Calculated properties

An antimony-for-selenium substitution (SbSe) in MoSSe (No. 164) (1-in-8 replacement) was studied in PBE+D3(BJ) (remark: doubtful), where its lattice parameter c equals 12.42 Å. A bromine-for-tellurium substitution (BrTe) (3-fold site) in PtPdTe2S2 (No. 6) (1-in-8 replacement) was studied in PBE+D3(BJ) (remark: doubtful), where its lattice parameter c equals 6.728 Å. Within PBE, NbAsO5 (P4/nmm) (remark: doubtful) is found to have a lattice parameter c of 4.186 Å. Within r²SCAN+D3(BJ), AgO4I (No. 121) (remark: doubtful) is found to have a lattice parameter c of 6.882 Å. A lead-for-gold substitution (PbAu) in Ba2AgAuBi2 (No. 187) (1-in-4 replacement) was studied in LDA (remark: doubtful), where its lattice parameter c equals 9.078 Å. Within r²SCAN+D3(BJ), an arsenic-for-sulfur substitution (AsS) (site 2 of 4) in TiMoS4 (No. 160) (1-in-16 replacement) (remark: doubtful) is found to have a lattice parameter c of 35.78 Å. A phosphorus-for-oxygen substitution (PO) in tetragonal ZrO2 (1-in-16 replacement) was studied in LDA, where its lattice parameter c equals 5.207 Å, its avg. dopant–NN distance (10 neighbors) equals 2.638 Å and its atomic volume change ΔΩ/Ω0 equals 7.664 %. Within PBE, Zr2AlAsTe2 (P-4m2) (remark: doubtful) is found to have a lattice parameter c of 9.466 Å. In the lab, SnSe2 (P-3m1) shows a = 3.81, c = 6.14 Å (single crystal). 1T-SnSe2 (P-3m1) was studied in PBE+D3(BJ) (remark: doubtful), where its lattice parameter c equals 5.963 Å. Within PBEsol, InSb (No. 119) (biaxially strained by +1% in the (001) plane) (remark: doubtful) is found to have a lattice parameter c of 6.448 Å. In6AlGaTe7S (No. 8) was studied in PBE, where its lattice parameter c equals 6.927 Å, its lattice parameter β (conventional cell) equals 90.09 deg, its mean interatomic distance between gallium and its 4 nearest neighbouring atoms equals 2.688 Å and its mean interatomic distance between aluminum and its 4 nearest neighbouring atoms equals 2.669 Å. Within PBE, a germanium-for-nitrogen substitution (GeN) (site 2 of 2) in beta-Si3N4 (1-in-16 replacement) is found to have a lattice parameter c of 2.954 Å, an avg. dopant–NN distance (3 neighbors) of 2.315 Å and an atomic volume change ΔΩ/Ω0 of 3.373 %. An indium-for-tin substitution (InSn) in ZrSnS2Se2 (No. 156) (1-in-4 replacement) was studied in PBE+D3(BJ) (remark: doubtful), where its lattice parameter c equals 11.83 Å and its atomic volume change ΔΩ/Ω0 equals -0.341 %. Experimentally, GeSb2Te4 (stable, layered, R-3m) has a density of 6.467 g/cm³ (calculated from lattice parameters). Within r²SCAN, GeSb2Te4 (No. 12) is found to have a lattice parameter c of 13.33 Å, a density ρ of 6.567 g/cm^3, a nearest-neighbor distance averaged over all atoms of 2.945 Å and a mean interatomic distance between germanium and its 6 nearest neighbouring atoms of 2.962 Å. Ta2W2O11 (No. 166) was studied in PBE+D3(BJ) (remark: doubtful), where its lattice parameter c equals 25.48 Å. A tellurium-for-bromine substitution (TeBr) in Na4PBr (No. 166) (1-in-4 replacement) was studied in PBEsol (remark: doubtful), where its lattice parameter c equals 24.80 Å. Within rev-vdW-DF2, a bismuth-for-tungsten substitution (BiW) in WMoS2Te2 (No. 156) (1-in-4 replacement) (remark: doubtful) is found to have a lattice parameter c of 13.30 Å. A phosphorus-for-oxygen substitution (PO) (2-fold site) in BiSi2NbO8 (No. 119) (1-in-24 replacement) was studied in PBEsol, where its lattice parameter c equals 6.035 Å, its average distance from the impurity site to its closest neighbour equals 2.139 Å and its atomic volume change ΔΩ/Ω0 equals 3.712 %. A germanium-for-gallium substitution (GeGa) in CuAu-ordered Ga2PAs (Ge doping level: 25%) was studied in PBEsol, where its lattice parameter c equals 5.383 Å, its avg. dopant–NN distance (4 neighbors) equals 2.451 Å and its atomic volume change ΔΩ/Ω0 equals 1.741 %. PdNiSi2 (No. 25) was studied in r²SCAN, where its lattice parameter c equals 4.888 Å. A bismuth-for-molybdenum substitution (BiMo) in TiMoN (No. 109) (Bi doping level: 25%) was studied in PBEsol, where its lattice parameter c equals 8.531 Å, its avg. dopant–NN distance (3 neighbors) equals 2.613 Å and its atomic volume change ΔΩ/Ω0 equals 11.93 %. An aluminum-for-silicon substitution (AlSi) (next to 2 C) in CSi3 (No. 115) (1-in-24 replacement) was studied in PBEsol, where its lattice parameter c equals 5.142 Å, its avg. dopant–NN distance (2 neighbors) equals 2.040 Å and its atomic volume change ΔΩ/Ω0 equals -1.675 %. Within PBEsol, a barium-for-potassium substitution (BaK) (10-fold site) in K4ZnP2 (No. 166) (1-in-16 replacement) (remark: doubtful) is found to have a lattice parameter c of 25.85 Å. Within PBEsol, a fluorine-for-oxygen substitution (FO) (site 3 of 3) in Mg4ZnO5 (No. 166) (F doping level: 20%) (remark: doubtful) is found to have a lattice parameter c of 42.38 Å and an atomic volume change ΔΩ/Ω0 of 14.96 %.